{"compound": "Rh3Ag on Rh(111)", "method": "VASP (RPBE)", "d-band centre [eV]": -1.60, "lowest exchange energy with the second layer [eV]": 0.83, "height of OH above the scaling line [eV]": 0.08, "overpotential of oxygen reduction [V]": 1.18}
{"compound": "Pd3Cu on Ru-covered Pt(111)", "method": "VASP (RPBE)", "d-band centre [eV]": -2.03}
{"compound": "Pd on Ru on Ir(111)", "method": "VASP (RPBE)", "d-band centre [eV]": -2.13, "lowest exchange energy with the second layer [eV]": 0.72, "height of OH above the scaling line [eV]": -0.10, "overpotential of oxygen reduction [V]": 0.816}
{"compound": "Pt/Pd/Rh(111) surface strained by −1.5%", "method": "VASP (RPBE)", "d-band centre [eV]": -2.21, "lowest exchange energy with the second layer [eV]": 0.07, "height of OH above the scaling line [eV]": 0.22, "overpotential of oxygen reduction [V]": 0.375, "overpotential of hydrogen evolution [V]": 0.07}
{"compound": "Ag3Pt/Re(0001) at +0.5% strain, 400 °C", "method": "Our DFT code (PBE)", "d-band centre [eV]": -4.12, "lowest exchange energy with the second layer [eV]": 0.84, "CO adsorption energy [eV]": -1.66, "M-CO stretch of atop CO [cm⁻¹]": 462, "C-O stretch of atop CO [cm⁻¹]": 2024}
{"compound": "Rh3Ru on Ru-covered Pt(111)", "method": "RPBE", "d-band centre [eV]": -1.86, "lowest exchange energy with the second layer [eV]": 0.36, "height of OH above the scaling line [eV]": -0.16}
{"compound": "Pd3Cu-covered iridium (111) slab strained by +2%", "method": "VASP (RPBE)", "d-band centre [eV]": -1.89, "lowest exchange energy with the second layer [eV]": 0.49, "height of OH above the scaling line [eV]": -0.18, "overpotential of oxygen reduction [V]": 1.07}
{"compound": "Pt3Ag/Rh/Ir(111) at +2% strain, 180 °C", "method": "Our DFT code (PBE)", "d-band centre [eV]": -2.33, "lowest exchange energy with the second layer [eV]": 0.53, "C-O stretch of atop CO [cm⁻¹]": 2054, "CO coverage [ML]": 0.49}
{"compound": "Rh(111) (ε = −1.8%, T = 285 °C)", "method": "Our DFT code (PBE)", "d-band centre [eV]": -2.04, "lowest exchange energy with the second layer [eV]": 0.00, "CO adsorption energy [eV]": -1.79, "C-O stretch of atop CO [cm⁻¹]": 2034, "CO coverage [ML]": 0.54}
{"compound": "Pt3Rh/Pd(111) at −1% strain", "method": "RPBE", "d-band centre [eV]": -2.07, "lowest exchange energy with the second layer [eV]": -0.32, "height of OH above the scaling line [eV]": 0.15}
{"compound": "Ir3Os-covered Ir(111) subjected to +2% strain at T = 200 °C", "method": "VASP (RPBE)", "d-band centre [eV]": -2.03, "lowest exchange energy with the second layer [eV]": -0.36, "CO adsorption energy [eV]": -1.76, "M-CO stretch of atop CO [cm⁻¹]": 482, "C-O stretch of atop CO [cm⁻¹]": 2025}
{"compound": "Pt3Ga/Os/Ir(111) system at a strain of −2% and a temperature of 150 °C", "method": "VASP (RPBE)", "d-band centre [eV]": -2.70, "lowest exchange energy with the second layer [eV]": 0.69, "CO adsorption energy [eV]": -0.943, "M-CO stretch of atop CO [cm⁻¹]": 471}